{"compound": "hexagonal Hf3Mo2Ga3H", "space_group": "P6_3/mcm", "method": "DFT (r2SCAN)", "formation energy from the elements [eV/atom]": -0.46}
{"compound": "Rh2Ge3Te3", "space_group": "R-3", "method": "r2SCAN+rVV10", "formation energy from the elements [eV/atom]": -0.39}